Calculated properties

formula, symmetry, theory, result, experiment
Sc6SeO12, R-3, Boltzmann equation in the hybrid HSE06, "off-diagonal fraction κ_OD/κ_L at 300 K from phonon Boltzmann transport at the HSE06 level 11.43 %; HSE06 Boltzmann-transport lattice thermal conductivity anisotropy (highest/lowest direction) at 300 K 1.26; κ_L along the lowest-κ direction at 300 K (HSE06, BTE) 5.45 W/(m·K); phonon ⟨Γ/ω⟩ at 300 K (HSE06, BTE) 2.05 %; κ_l,avg (HSE06, T = 300 K) 5.9 W/(m·K)", -
IrO₆Sr₃, P2₁/c, Boltzmann equation in the hybrid HSE06, "off-diagonal fraction κ_OD/κ_L at 300 K from phonon Boltzmann transport at the HSE06 level 19.14 %; phonon ⟨Γ/ω⟩ at 300 K (HSE06, BTE) 3.78 %", -
CuPt-ordered Ga₀.₅Al₀.₅As, R3m, Boltzmann equation in the hybrid HSE06, "off-diagonal fraction κ_OD/κ_L at 300 K from phonon Boltzmann transport at the HSE06 level 0.18 %; HSE06 anisotropy ratio (max/min) of the lattice thermal conductivity at 300 K 1.2; κ_L along the lowest-κ_L direction (HSE06, 300 K) 39.24 W/(m·K); mean fractional phonon linewidth ⟨Γ/ω⟩ at T = 300 K from HSE06 0.3 %; direction-averaged lattice thermal conductivity κ_lat at 300 K from the HSE06 phonon BTE 44.04 W/(m·K)", "Ga0.5Al0.5As (alloy, F-43m): thermal conductivity 11 W/(m K) (alloy)"
Te2O5, P21/c, Boltzmann equation in the hybrid HSE06, "off-diagonal fraction κ_OD/κ_L at 300 K from phonon Boltzmann transport at the HSE06 level 6.18 %; HSE06 anisotropy ratio (max/min) of the lattice thermal conductivity at 300 K 4; κ_L along the lowest-κ_L direction (HSE06, 300 K) 1.93 W/(m·K); mean fractional phonon linewidth ⟨Γ/ω⟩ at T = 300 K from HSE06 1.5 %; direction-averaged lattice thermal conductivity κ_lat at 300 K from the HSE06 phonon BTE 5.24 W/(m·K)", -
AlO₄V, P1̄, Boltzmann equation in the hybrid HSE06, "off-diagonal fraction κ_OD/κ_L at 300 K from phonon Boltzmann transport at the HSE06 level 7.74 %; HSE06 Boltzmann-transport lattice thermal conductivity anisotropy (highest/lowest direction) at 300 K 1.36; κ_L along the lowest-κ_L direction (HSE06, 300 K) 7.10 W/(m·K); phonon ⟨Γ/ω⟩ at 300 K (HSE06, BTE) 1.26 %; direction-averaged lattice thermal conductivity κ_lat at 300 K from the HSE06 phonon BTE 8.44 W/(m·K)", -
icosahedral boron arsenide (AsB₆), -, Boltzmann equation in the hybrid HSE06, "off-diagonal fraction κ_OD/κ_L at 300 K from phonon Boltzmann transport at the HSE06 level 0.12 %; HSE06 Boltzmann-transport lattice thermal conductivity anisotropy (highest/lowest direction) at 300 K 1.23; κ_L along the lowest-κ direction at 300 K (HSE06, BTE) 132.71 W/(m·K); phonon ⟨Γ/ω⟩ at 300 K (HSE06, BTE) 0.17 %; direction-averaged lattice thermal conductivity κ_lat at 300 K from the HSE06 phonon BTE 153.25 W/(m·K); average lattice thermal conductivity at 300 K for a grain size of 20 nm (HSE06) 12.3 W/(m·K)", "thermal conductivity 1.2 W/(cm K) (boron carbide type, rhombohedral, 300 K, crystal orientation not reported)"
Cu₂In₂MgS₅, Cm, Boltzmann equation in the hybrid HSE06, "off-diagonal fraction κ_OD/κ_L at 300 K from phonon Boltzmann transport at the HSE06 level 2.60 %; HSE06 anisotropy ratio (max/min) of the lattice thermal conductivity at 300 K 1.3; κ_L along the lowest-κ_L direction (HSE06, 300 K) 4.79 W/(m·K); mean fractional phonon linewidth ⟨Γ/ω⟩ at T = 300 K from HSE06 3.2 %; direction-averaged lattice thermal conductivity κ_lat at 300 K from the HSE06 phonon BTE 5.40 W/(m·K)", -
LaZnAlP2O, P63mc, Boltzmann equation in the hybrid HSE06, "off-diagonal fraction κ_OD/κ_L at 300 K from phonon Boltzmann transport at the HSE06 level 1.05 %; HSE06 Boltzmann-transport lattice thermal conductivity anisotropy (highest/lowest direction) at 300 K 1.67; κ_L along the lowest-κ direction at 300 K (HSE06, BTE) 6.52 W/(m·K); phonon ⟨Γ/ω⟩ at 300 K (HSE06, BTE) 1.41 %; κ_l,avg (HSE06, T = 300 K) 9.4 W/(m·K)", -